First-principles data

Within r2SCAN, amorphous Ni48Zr27P25 (remark: a learned potential made the glass; not converged) is found to have a thermopower at 300 K of 1.5 μV/K.

Mg-B-Ti-Zr amorphous alloy (21 at.% B, 21 at.% Ti and 18 at.% Zr, balance Mg) was studied in r2SCAN (remark: a learned potential made the glass; the alloy has partly unmixed; not converged), where its thermopower at 300 K equals 1.0 μV/K.

Ni-Ta-Zr-P amorphous alloy (24 at.% Ta, 14 at.% Zr and 11 at.% P, balance Ni) was studied in r2SCAN (remark: a learned potential made the glass; not converged), where its thermopower at 300 K equals 2.4 μV/K.

Within r2SCAN, amorphous Ni65Ta30B5 (remark: a learned potential made the glass; some cells are partly ordered; not converged) is found to have a thermopower at 300 K of 3.1 μV/K.

Within r2SCAN, amorphous W68Zr32 (remark: a learned potential made the glass; not converged) is found to have a thermopower at 300 K of 4.2 μV/K.

Zr-B amorphous alloy (38 at.% B, balance Zr) was studied in r2SCAN (remark: a learned potential made the glass; not converged), where its thermopower at 300 K equals -0.5 μV/K.

Within r2SCAN, Cu-Si amorphous alloy (39 at.% Si, balance Cu) (remark: a learned potential made the glass; some cells are partly ordered; not converged) is found to have a thermopower at 300 K of 7.6 μV/K.

Mo-Al amorphous alloy (28 at.% Al, balance Mo) was studied in r2SCAN (remark: a learned potential made the glass; some cells are partly ordered; not converged), where its thermopower at 300 K equals 0.2 μV/K.

Zr-Cu amorphous alloy (36 at.% Cu, balance Zr) was studied in r2SCAN (remark: a learned potential made the glass; not converged), where its thermopower at 300 K equals 2.7 μV/K.

Within r2SCAN, Cu3La amorphous alloy (remark: a learned potential made the glass; not converged) is found to have a thermopower at 300 K of 0.1 μV/K.

a-Mo-N-Si-B (24 at.% N, 12 at.% Si and 6 at.% B, balance Mo) was studied in r2SCAN (remark: a learned potential made the glass; not converged), where its thermopower at 300 K equals -2.3 μV/K.

Ni7Pd3 amorphous alloy was studied in r2SCAN (remark: a learned potential made the glass; some cells are partly ordered; not converged), where its thermopower at 300 K equals 5.3 μV/K.

amorphous Mo79W21 was studied in r2SCAN (remark: a learned potential made the glass; some cells are partly ordered; not converged), where its thermopower at 300 K equals 1.6 μV/K.

Within r2SCAN, Zr-W amorphous alloy (27 at.% W, balance Zr) (remark: a learned potential made the glass; not converged) is found to have a thermopower at 300 K of 1.1 μV/K.

Within r2SCAN, Cu9Hf amorphous alloy (remark: a learned potential made the glass; some cells are partly ordered; not converged) is found to have a thermopower at 300 K of 1.1 μV/K.

Zr4B amorphous alloy was studied in r2SCAN (remark: a learned potential made the glass; not converged), where its thermopower at 300 K equals 0.4 μV/K.

a-Zr-N (38 at.% N, balance Zr) was studied in r2SCAN (remark: a learned potential made the glass; some cells are partly ordered; not converged), where its thermopower at 300 K equals 1.5 μV/K.

Ni-W-Ta-B amorphous alloy (24 at.% W, 14 at.% Ta and 12 at.% B, balance Ni) was studied in r2SCAN (remark: a learned potential made the glass; not converged), where its thermopower at 300 K equals 0.8 μV/K.

Ni-W-B amorphous alloy (33 at.% W and 17 at.% B, balance Ni) was studied in r2SCAN (remark: a learned potential made the glass; not converged), where its thermopower at 300 K equals 2.2 μV/K.

Within r2SCAN, Mo-Ti-Al-Nb amorphous alloy (16 at.% Ti, 14 at.% Al and 12 at.% Nb, balance Mo) (remark: a learned potential made the glass; some cells are partly ordered; not converged) is found to have a thermopower at 300 K of 1.8 μV/K.

Within r2SCAN, amorphous Mo63Si37 (remark: a learned potential made the glass; not converged) is found to have a thermopower at 300 K of -0.4 μV/K.

Within r2SCAN, W4La amorphous alloy (remark: a learned potential made the glass; the alloy has partly unmixed; not converged) is found to have a thermopower at 300 K of 0.6 μV/K.

Within r2SCAN, Cu-La-Ti amorphous alloy (23 at.% La and 13 at.% Ti, balance Cu) (remark: a learned potential made the glass; not converged) is found to have a thermopower at 300 K of 1.3 μV/K.

Ta-B amorphous alloy (32 at.% B, balance Ta) was studied in r2SCAN (remark: a learned potential made the glass; not converged), where its thermopower at 300 K equals 1.6 μV/K.